Calculated properties

1. AlNbO4 (aluminum niobate) (P2/c): HSE06+BSE Eb (lowest direct exciton) 0.847 eV, EX (lowest bright state) 4.107 eV, real part of the complex refractive index at 589 nm with excitonic effects 2.241
2. AgAt (F-43m): r2SCAN a-axis lattice constant 6.763 Å, calculated density 6.827 g cm⁻³, mean NN distance 2.928 Å
3. ordered ScSe0.5Te0.5 (R-3m): SCAN+rVV10 (remark: doubtful: it includes the strain energy of another functional's geometry) formation energy per atom -1.52 eV/atom
4. Sc2KRbS4 (P-6m2): PBEsol effective mass of electrons 0.65 m₀
5. CuHSe (P-1): r2SCAN+D3(BJ) density of states within about 0.2 eV of the Fermi energy 0.598 states/eV per atom
6. Zn2HgBeTe4 (I-4): HSE06 calculated energy gap 1.91 eV
7. Nb2CuSn (P4/mmm): r2SCAN lowest optical phonon frequency at Γ (imaginary shown as negative) 126.5 cm-1, ρab (phonon-limited, 300 K) 15.71 micro-ohm cm, phonon-limited resistivity along the c axis at 300 K 18.97 micro-ohm cm, electron MFP at 300 K 8.660 nm
8. Hg2Cd2SeTe3 (P3m1): MACE-MPA-0 (machine-learned potential) formation energy per atom -0.34 eV/atom
9. Al3Ir2Y (P6/mmm): BLYP density of states within about 0.2 eV of the Fermi energy 0.556 states/eV per atom
10. In5N2PAs2 (Cm): r2SCAN+SOC calculated energy gap 0.00 eV
11. GaAl4As3Bi2 (R3m), on the lattice of GaAl4As3Sb2: r2SCAN calculated energy gap 0.24 eV
12. GaEr2La (P4/mmm): MACE-MPA-0 (machine-learned potential) Voigt–Reuss–Hill shear modulus 28.22 GPa, VRH-averaged elastic modulus E 70.60 GPa, elastic stiffness coefficient c11 89.72 GPa, elastic stiffness coefficient c12 31.13 GPa, elastic stiffness coefficient c13 33.03 GPa, elastic stiffness coefficient c33 58.99 GPa
13. MgCaS2 (P4/mmm): PBEsol on HSE06 bands with spin–orbit coupling isotropic average of the electron mobility at T = 300 K 71.37 cm²/Vs, basal-plane electron mobility at 300 K 67.30 cm²/Vs, c-axis component of the electron mobility tensor at 300 K 79.52 cm²/Vs, 300 K electron mobility averaged within the strain plane 67.30 cm²/Vs, μe at 300 K (⊥ strained plane) 79.52 cm²/Vs
14. SnBe2GeAs4 (I-4), +2% biaxial strain in the (001) plane: PBEsol (remark: without LO-TO splitting) highest optical phonon frequency at Γ 535 cm-1
15. Zn4CdSSe4 (R3m): r2SCAN calculated energy gap 1.36 eV
16. Ga2Te3 (gallium(III) telluride) (P2_1/m): B3PW91 calculated Eg (direct) 0.938 eV